{"formula": "(101) surface of α-cristobalite SiO2 with a single-silanol density of 4.9 nm⁻²", "case": "C atom (in C4H11O3Si; bonded to 3 H and C; one of 2 alike) of the adsorbed product of the step O-Si(OEt)3* + H2O → O-Si(OH)(OEt)2* + EtOH (earlier: Si(OEt)4 binds at O-H and loses OEt as EtOH), 0.61 nm⁻² coverage", "xc": "HSE06 ΔSCF on r²SCAN+rVV10 geometries", "remark": "its lab check passed, but had no case like this; the product may have lower forms", "C 1s BE (vs. E_vac of the adsorbate-free surface, one-point calibration to experiment) [eV]": 290.23}